Simulation summary

When Sc6Ag5Bi (space group Immm) is calculated with r2SCAN (remark: metallic, and in good metals electrons carry most of the heat), the K/μ is 2.93, the longitudinal elastic wave velocity (v_l) is 4.22 km s⁻¹, the speed of sound (transverse waves) is 2.04 km s⁻¹, the Debye velocity is 2.29 km s⁻¹, the θ_D is 248 K and the minimum lattice thermal conductivity is 0.61 W m-1 K-1. When Ag5Zn4Ga (space group P4/mmm) is calculated with r2SCAN (remark: metallic, and in good metals electrons carry most of the heat), the K/μ is 4.39, the longitudinal elastic wave velocity (v_l) is 3.82 km s⁻¹, the speed of sound (transverse waves) is 1.59 km s⁻¹, the Debye velocity is 1.80 km s⁻¹, the θ_D is 214 K and the minimum lattice thermal conductivity is 0.62 W m-1 K-1.